Simulation summary

Compound, Space group, System, Functional, Substitution energy [eV]
Zr₆AuBi₂, "P31m, #157", "Hf-for-Zr substitution (11-fold site), 1/18 substitution", PET-OMat-S (machine-learned potential), 0.4